Computed values

r²SCAN run on ScNi2Ge2 in I4/mmm finished: enthalpy of formation = -0.6 eV/atom
r²SCAN run on CaLi2C4 in Pnma finished: mass density = 1.85 g/cm³, formation energy ΔEcp relative to the most competing phases = 122 meV atom⁻¹, E_coh per atom = 5.14 eV/atom
r2SCAN+U run on FeMnF5 in P21/c finished: enthalpy of formation = -2.8 eV/atom
PET-MAD, harmonic, on a structure that the potential relaxed and DFT didn't run on Sc3Si4Bi3 in P2/m finished: frequency of the softest zone-centre optic mode with a machine-learning interatomic potential (negative when imaginary) = -7 cm-1, ω_max(Γ) (MLIP, no LO-TO splitting) = 527 cm-1, lowest vibrational wavenumber among modes that double the unit cell (machine-learned force field, negative when imaginary) = -7 cm-1, maximum phonon frequency (machine-learning potential) = 527 cm-1